* trigonal CsY2Ga2Te2 in P-3m1: r2SCAN+rVV10 calculated energy band gap 0.00 eV
* Ba2CdSeO6 in Fm-3m: HSE06 calculated energy band gap 1.65 eV
* orthorhombic LaInO3 in Pnma: r2SCANh calculated energy band gap 4.33 eV
* YAl3C3 in P63/mmc: r²SCAN calculated energy band gap 0.22 eV
* trigonal V13WS26 in P-3: HSE06 calculated energy band gap 0.00 eV
* Mg21Ti6O26 in Fm-3m: DD-RSH-CAM calculated energy band gap 2.42 eV
* monoclinic BiSbO2S in C2/m: G0W0 with spin-orbit coupling calculated energy band gap 2.33 eV
* monoclinic Cs20As4TeS15F8 in Cm: HSEsol calculated energy band gap 2.73 eV